Benchmark for Zr5Ga4 (P63/mcm)

Lattice constant c. Calculations give 5.739 Å with r2SCAN. Experiment gives 5.757 Å (Ti5Ga4 type).

Lattice constant a. Calculations give 8.385 Å with r2SCAN. Measurements give 8.35 Å (Ti5Ga4 type).